Calculated properties

Calculations on S on N's site next to a vacancy of B in BN [F-43m] (charge -1, spin 1/2, about C3v symmetry, nucleus: B with 4 N at 1.49 to 1.58 Å, 2.83 Å from the atom with the most spin, mean of 6 alike) with HSE (remark: in a test radical the isotropic part was over 25% off the all-electron value) yield an A(¹¹B) principal value (smallest in magnitude) of -3.10 MHz, a boron-11 HFC principal value (second largest in magnitude) of -5.57 MHz, a largest-magnitude principal value of the ¹¹B hyperfine tensor of -6.17 MHz and a core-polarization correction to the ¹¹B Fermi-contact hyperfine coupling of 0.52 MHz.